DFT results

Crystal; Case; Method; Shortest bond from adsorbate N to surface Ru [Å]; Shortest bond from adsorbate C to surface Ru [Å]; Longest C-N bond length within the adsorbate [Å]; C-C bond length within the adsorbate [Å]
Me-amd adsorbed on Ru(10-11); Me-amd: N,N'-dimethylacetamidinate; rev-vdW-DF2; 2.09; 2.38; 1.47; 1.52